MgSi2O5 (Cmcm) was studied in GGA-PBEsol, where its directionally averaged hole effective mass (harmonic mean) equals 2.578 m0.
Ba3Ga2O6 (I4/mmm) was studied in SCAN, where its directionally averaged hole effective mass (harmonic mean) equals 1.202 m0.
Within GGA-PBEsol, ordered K₀.₅Na₀.₅SrCl₃ (R3, no. 146) (-2.4% biaxial strain parallel to (101̄0), zero out-of-plane strain) is found to have a directionally averaged hole effective mass (harmonic mean) of 1.422 m0, an energy difference ΔE with respect to the unstrained lattice of 6.217 meV/atom and an avg. in-plane stress (+ = tension) of -1.251 GPa.
AgAlSiTe₄ (I4̄, no. 82) (+2.4% uniaxial deformation along [001], cell otherwise fixed) was studied in GGA-PBEsol, where its directionally averaged hole effective mass (harmonic mean) equals 0.252 m0, its energy difference ΔE with respect to the unstrained lattice equals 2.611 meV/atom and its uniaxial stress (+ tensile, − compressive) equals 1.181 GPa.